Computed values

When Zr(NEtMe)4 adsorbed on Ge(100)-(2×1), with one H on each dimer atom (molecular adsorbate, areal density 0.39 nm⁻²) is calculated with r2SCAN+rVV10, the shortest nonbonded distance from adsorbate Zr to surface H is 3.24 Å and the largest change in Zr-N bond length on adsorption is 0.013 Å.